Simulation summary

Task: estimate the HSE06 result for the orthorhombic RhCo₅Ni₂(100) surface [#59] (4.0 Å film) (remark: doubtful: the cells may be in different spin or electronic states, so their differences needn't come from the stated change).
Answer: DOS near E_F (about ±0.2 eV) 0.280 states/eV per atom, spin polarization around the Fermi energy -25.79 % and largest single-site spin moment (m_max) 2.175 Bohr magnetons

Q: What does TM give for the tetragonal LaAuZn₂Ge(100) surface [#107] (8.5 Å film)?
A: The DOS near E_F (about ±0.2 eV) is 0.524 states/eV per atom.

Q: What does HSE12s give for the B19 TiAu(100) surface [#51] (4.6 Å film) (remark: doubtful: the cells may be in different spin or electronic states, so their differences needn't come from the stated change)?
A: The DOS near E_F (about ±0.2 eV) is 0.554 states/eV per atom, the spin polarization around the Fermi energy is 28.52 % and the largest single-site spin moment (m_max) is 1.542 Bohr magnetons.

Q: What does PBEsol give for the tetragonal ScPtCu(100) surface [#107] (5.0 Å film) (remark: doubtful)?
A: The DOS near E_F (about ±0.2 eV) is 0.798 states/eV per atom.

Task: estimate the r2SCAN result for the cubic TaNbMoCr(110) surface [#216] (6.6 Å film).
Answer: DOS near E_F (about ±0.2 eV) 1.025 states/eV per atom, spin polarization around the Fermi energy -3.92 % and largest single-site spin moment (m_max) 3.337 Bohr magnetons

Task: estimate the LDA result for the tetragonal TiFe₂In(110) surface [#123] (8.5 Å film).
Answer: DOS near E_F (about ±0.2 eV) 1.042 states/eV per atom, spin polarization around the Fermi energy -37.31 % and largest single-site spin moment (m_max) 1.539 Bohr magnetons

Task: estimate the HSE06 result for the (100) surface of SrNbO3 [Pnma] (5.7 Å film) (remark: doubtful).
Answer: DOS near E_F (about ±0.2 eV) 0.296 states/eV per atom

Task: estimate the PBEsol result for a slab cut parallel to the (100) plane of Sc₄Ga₂O (about 8 Å thick (on the ordered crystal's own axes), with Al for the outermost Sc).
Answer: DOS near E_F (about ±0.2 eV) 0.719 states/eV per atom

Q: What does LDA give for orthorhombic TiCo [#62]?
A: The DOS near E_F (about ±0.2 eV) is 0.874 states/eV per atom.

Task: estimate the HSE06 result for the tetragonal Sc₃TiIr₄(110) surface [#123] (10.9 Å film).
Answer: DOS near E_F (about ±0.2 eV) 0.481 states/eV per atom

Task: estimate the PBEsol result for the tetragonal YSc₂Sb₃(100) surface [#139] (8.4 Å film).
Answer: DOS near E_F (about ±0.2 eV) 0.318 states/eV per atom

Q: What does r2SCAN give for the (110) surface of TiTaCo2 [P4/mmm] (6.0 Å film)?
A: The DOS near E_F (about ±0.2 eV) is 0.995 states/eV per atom.